Calculated properties

With HSE06, we obtain for Ga2Ti6C (P4/mmm, No. 123) a calculated energy gap of 0.00 eV. With HSE06, we obtain for SnPbS2 (R-3m, No. 166) a calculated energy gap of 0.26 eV. Experimentally, SnPbS2 (Pnma) has an optical gap of 1.05 eV. Calculations on Sn2BO3Br (P321) with HSE06 yield a calculated energy gap of 3.34 eV. With HSE06, we obtain for Hg3Cd3Se2Te4 (Cm, No. 8) a calculated energy gap of 0.63 eV. With r2SCAN, we obtain for Al3GaPAs3 (Cm, No. 8) (in the unit cell of GaAl3PSb3) a calculated energy gap of 0.85 eV. Calculations on CdSiPBi (I212121, No. 24) (uniaxial strain ε = -1.2% along [010]) with CAM-B3LYP yield a calculated energy gap of 2.70 eV. With MS2, we obtain for La2CN2O2 (P-3m1, No. 164) (in the unit cell of Y2CN2O2) a calculated energy gap of 4.17 eV. Calculations on ordered SnS0.8Te0.2 (C2/m, No. 12) with HSEsol yield a calculated energy gap of 0.00 eV. With LMBJ, we obtain for Cd3Mg3Se2Te4 (P3m1, No. 156) ((0001) biaxial strain, ε∥ = +1%, ε⊥ = 0) a calculated energy gap of 1.97 eV. With HSE06, we obtain for TaCsTeO6 (P312, No. 149) a calculated energy gap of 3.80 eV. Calculations on InSc2YN (P4/mmm, No. 123) with HSE06 yield a calculated energy gap of 0.00 eV. With r2SCANh, we obtain for SnHg2GeP4 (I-4, No. 82) (in the unit cell of Hg2SnSiP4) a calculated energy gap of 0.86 eV. With N12, we obtain for perovskite AlTi3C a calculated energy gap of 0.00 eV. With PBE0-1/3+SOC, we obtain for Be2MgSeS2 (Cc, No. 9) a calculated energy gap of 4.96 eV. Calculations on PdPt2Fe3 (P4/mmm, No. 123) with HSE06 yield a calculated energy gap of 0.00 eV. Calculations on Al3GaP2Sb2 (R3m, No. 160) (applied [11-20]–[1-100] shear of +1.2%) with HSE06 yield a calculated energy gap of 0.49 eV.